{"formula": "amorphous InGaZnO4 with a low mass density of 5.53 g cm⁻³", "case": "O atom (bonded to 2 In and 1 Zn at 1.88 to 2.13 Å), quenched, defect-free, sample ID 8", "xc": "r2SCAN meta-GGA", "remark": "such values missed their lab check; a learned potential made the glass", "quadrupole coupling C_Q of ¹⁷O [MHz]": 5.14, "field-gradient asymmetry η": 0.25}
{"formula": "amorphous In-Zn-O with In:Zn = 1:5", "case": "O atom (bonded to 4 Zn at 1.95 to 2.33 Å), quenched, defect-free, sample ID 2", "xc": "LAK on r2SCAN geometries", "remark": "such values missed their lab check; a learned potential made the glass", "quadrupole coupling C_Q of ¹⁷O [MHz]": 2.92}
{"formula": "amorphous In-Ga-Zn oxide (In:Ga:Zn = 3:2:1)", "case": "O atom (bonded to 1 In and 2 Ga; to 2 In and 2 Ga without the defect; 1.96 Å from the defect) at interstitial H (charge -1; as a hydroxyl; nearest metals Zn at 2.5 Å, Ga at 2.5 Å, In at 2.7 Å, In at 2.8 Å and Ga at 3.0 Å)", "xc": "HSE06 on r2SCAN geometries", "remark": "such values missed their lab check; a learned potential made the glass; metals trap two of the electrons, and in HSE06 such forms are almost never as stable as charge +1; the sign means little, as η is near 1", "quadrupole coupling C_Q of ¹⁷O [MHz]": -2.86}
{"formula": "amorphous In-Ga-O with In:Ga = 1:5", "case": "O atom (bonded to 2 In and 2 Ga at 1.90 to 2.54 Å), quenched, defect-free, sample ID 1", "xc": "r2SCAN with semicore states", "remark": "such values missed their lab check; a learned potential made the glass", "quadrupole coupling C_Q of ¹⁷O [MHz]": 3.99}
{"formula": "amorphous In-Ga oxide (In:Ga = 1:1)", "case": "O atom (bonded to 1 In and 2 Ga; 2.84 Å from the defect) at an O vacancy holding one H (charge -1; as H on metal; the missing O was bonded to 3 In; nearest metals In at 1.7 Å, In at 1.9 Å, In at 2.4 Å, Ga at 3.4 Å and In at 3.4 Å)", "xc": "LAK on r2SCAN geometries", "remark": "such values missed their lab check; a learned potential made the glass; metals trap two of the electrons, and in HSE06 such forms are almost never as stable as charge +1", "quadrupole coupling C_Q of ¹⁷O [MHz]": 5.40}
{"formula": "a-InGaZnO (In:Ga:Zn = 10:1:1)", "case": "O atom (bonded to 3 In; to 3 In and 1 Ga without the defect; 1.90 Å from the defect) at an O vacancy (charge +2; the missing O was bonded to 4 In; nearest metals In at 2.1 Å, In at 2.3 Å, In at 2.7 Å, In at 2.9 Å and In at 3.2 Å)", "xc": "r2SCAN meta-GGA", "remark": "such values missed their lab check; a learned potential made the glass", "quadrupole coupling C_Q of ¹⁷O [MHz]": -3.16, "field-gradient asymmetry η": 0.40}
{"formula": "a-InGaZnO (In:Ga:Zn = 1:3:2)", "case": "O atom (bonded to 2 Ga and 1 Zn; 3.42 Å from the defect) at interstitial H (charge -1; as a hydroxyl; nearest metals Zn at 2.4 Å, In at 2.7 Å, Ga at 2.7 Å, Zn at 2.7 Å and In at 2.8 Å)", "xc": "LAK on r2SCAN geometries", "remark": "such values missed their lab check; a learned potential made the glass; metals trap two of the electrons, and in HSE06 such forms are almost never as stable as charge +1; includes a lasting rearrangement of the glass", "quadrupole coupling C_Q of ¹⁷O [MHz]": -5.14}
{"formula": "amorphous In-Ga-Zn oxide (In:Ga:Zn = 2:1:2)", "case": "O atom (bonded to 2 In and 2 Zn; 3.44 Å from the defect) at interstitial H (charge +1; as a hydroxyl; nearest metals Ga at 2.3 Å, Zn at 2.5 Å, In at 2.5 Å, Ga at 2.6 Å and Zn at 2.9 Å)", "xc": "HSE06 on r2SCAN geometries", "remark": "such values missed their lab check; a learned potential made the glass", "quadrupole coupling C_Q of ¹⁷O [MHz]": 2.69}
{"formula": "a-InGaZnO (In:Ga:Zn = 1:1:4)", "case": "O atom (bonded to 1 In, 1 Ga and 1 Zn; 3.73 Å from the defect) at an O vacancy holding two H (charge +2; as one H on metal and a hydroxyl; the missing O was bonded to 1 Ga and 2 Zn; nearest metals Ga at 1.8 Å, Zn at 1.9 Å, Zn at 2.9 Å, Ga at 3.3 Å and Zn at 3.4 Å)", "xc": "HSE06 on r2SCAN geometries", "remark": "such values missed their lab check; a learned potential made the glass", "quadrupole coupling C_Q of ¹⁷O [MHz]": 5.32}
{"formula": "a-InGaZnO (In:Ga:Zn = 2:2:1)", "case": "O atom (bonded to 1 In, 1 Ga and 2 Zn at 1.85 to 2.19 Å), quenched, defect-free, sample ID 8", "xc": "r2SCAN with semicore states", "remark": "such values missed their lab check; a learned potential made the glass", "quadrupole coupling C_Q of ¹⁷O [MHz]": 3.01}
{"formula": "amorphous In-Ga-Zn oxide (In:Ga:Zn = 5:1:6)", "case": "O atom (bonded to 3 In and 1 Zn at 2.00 to 2.27 Å), defect-free, quenched sample 1", "xc": "LAK on r2SCAN geometries", "remark": "such values missed their lab check; a learned potential made the glass", "quadrupole coupling C_Q of ¹⁷O [MHz]": 1.70}
{"formula": "a-InGaZnO (In:Ga:Zn = 1:3:6)", "case": "O atom (bonded to 3 Zn; 3.04 Å from the defect) at an O vacancy (charge +2; the missing O was bonded to 2 Ga and 2 Zn; nearest metals Zn at 2.4 Å, Ga at 2.4 Å, Zn at 2.5 Å, Ga at 3.0 Å and Zn at 3.1 Å)", "xc": "r2SCAN meta-GGA", "remark": "such values missed their lab check; a learned potential made the glass", "quadrupole coupling C_Q of ¹⁷O [MHz]": 5.04, "field-gradient asymmetry η": 0.13}